DFT results

Zn3BeS2Te2 (Pm) / HSE06 / calculated band gap 1.6 eV
(111)-oriented VCr surface (Fd3̄m, no. 227), slab thickness = 10.0 Å / HSE06 / calculated band gap 0.0 eV